DFT results

Compound	Space group	Theory	Result
Hg$_3$AsSe$_4$Br	#186	r²SCAN+rVV10	avg. Bader charge (Hg) 0.46 e; avg. Bader charge (As) 0.55 e; avg. Bader charge (Se) -0.34 e; avg. Bader charge (Br) -0.58 e
Sr2Mn2O5	Pbam	r²SCAN+U	avg. Bader charge (Sr) 1.60 e; avg. Bader charge (Mn) 1.73 e; avg. Bader charge (O) -1.33 e
Mg$_8$Au$_2$Al	#44	r²SCAN	avg. Bader charge (Mg) 1.46 e; avg. Bader charge (Au) -4.05 e; avg. Bader charge (Al) -3.55 e
LiLa$_2$Pt$_4$Ge$_3$	#115	r²SCAN	avg. Bader charge (Li) 0.85 e; avg. Bader charge (La) 1.66 e; avg. Bader charge (Pt) -1.18 e; avg. Bader charge (Ge) 0.19 e
Zr2Mn3Si	P63/mmc	r²SCAN	avg. Bader charge (Zr) 1.21 e; avg. Bader charge (Mn) -0.38 e; avg. Bader charge (Si) -1.28 e
La$_2$Pt$_4$Sn$_3$Ge	#115	r²SCAN	avg. Bader charge (La) 1.65 e; avg. Bader charge (Pt) -1.26 e; avg. Bader charge (Sn) 0.53 e; avg. Bader charge (Ge) 0.17 e
La4Mg	R-3m	r²SCAN	avg. Bader charge (La) 0.21 e; avg. Bader charge (Mg) -0.85 e
Y$_4$Fe$_7$Ge$_6$	#229	r²SCAN	avg. Bader charge (Y) 1.62 e; avg. Bader charge (Fe) -0.09 e; avg. Bader charge (Ge) -0.98 e
LaNiBN	#129	r²SCAN	avg. Bader charge (La) 1.68 e; avg. Bader charge (Ni) -0.17 e; avg. Bader charge (B) 0.52 e; avg. Bader charge (N) -2.03 e
Ba$_2$SrIn$_2$	#164	r²SCAN	avg. Bader charge (Ba) 1.02 e; avg. Bader charge (Sr) 1.19 e; avg. Bader charge (In) -1.61 e
K$_2$Cu$_2$PuSe$_4$	#12	r²SCAN+rVV10	avg. Bader charge (K) 0.80 e; avg. Bader charge (Cu) 0.37 e; avg. Bader charge (Pu) 1.76 e; avg. Bader charge (Se) -1.03 e
C$_{14}$H$_{17}$N$_3$	#2	r²SCAN+rVV10	avg. Bader charge (C) 0.23 e; avg. Bader charge (H) 0.04 e; avg. Bader charge (N) -1.32 e
K$_2$ZnF$_4$ (potassium tetrafluorozincate)	#139	r²SCAN	avg. Bader charge (K) 0.89 e; avg. Bader charge (Zn) 1.50 e; avg. Bader charge (F) -0.82 e
Cd$_2$Sn$_2$AsP$_3$	#5	r²SCAN+rVV10	avg. Bader charge (Cd) 0.62 e; avg. Bader charge (Sn) 1.00 e; avg. Bader charge (As) -0.71 e; avg. Bader charge (P) -0.84 e
Ca5Pt3	I4/mcm	r²SCAN	avg. Bader charge (Ca) 1.29 e; avg. Bader charge (Pt) -2.14 e
Ba$_2$Rh$_2$Zn	#71	r²SCAN	avg. Bader charge (Ba) 1.07 e; avg. Bader charge (Rh) -1.07 e; avg. Bader charge (Zn) -0.01 e